crystal & space group & system & theory & remark & bulk modulus [GPa] \\
\hline
InAlSb2 & R3m & - & DFT-r2SCAN & - & 49 \\
In4Sb3P & P-43m & - & DFT (LDA) & - & 51 \\
Hf$_5$SiN$_8$ & F$\bar{4}$3m & - & DFT-PBE & - & 224 \\
CoPtSi$_4$ & R$\bar{3}$m & - & PET-OMat-S (machine-learned potential) & - & 152 \\
SnSi$_3$CGe$_3$ & Cm & - & GFN1-xTB (tight binding) & - & 95 \\
Li$_3$PSeS$_3$ & Amm2 & - & MACE-MPA-0+D3(BJ) (machine-learned potential) & - & 35 \\
TiBiFe2O6 & R3 & - & MACE-MPA-0 (machine-learned potential) & not the ground state & 124 \\
CaCd$_2$As$_2$ & P$\bar{3}$m1 & cell parameters taken from CaCd$_2$P$_2$ & DFT-PBEsol & - & 80 \\
ordered AgGa$_{0.5}$Al$_{0.5}$S$_2$ & Aem2 & - & SevenNet-l3i5+D3(BJ) (machine-learned potential) & - & 67 \\
RuMoN$_2$ & P3m1 & - & PET-OMat-S (machine-learned potential) & - & 245 \\
In$_2$GaSb$_3$ & I$\bar{4}$m2 & - & MACE-MPA-0 (machine-learned potential) & - & 44 \\
ordered InTe$_{0.25}$Se$_{0.25}$S$_{0.5}$ & Pm & - & MACE-MPA-0 (machine-learned potential) & doubtful: it relaxed to a cell whose proportions differ from the given one's by over 8% & 21 \\